DFT results

Mn3TaS8 (R-3m)
functional: HSE06
remark: doubtful: it includes the strain energy of another functional's geometry
energy of mixing from MnS2 and TaS2 in the R-3m structure: 7.536 meV/atom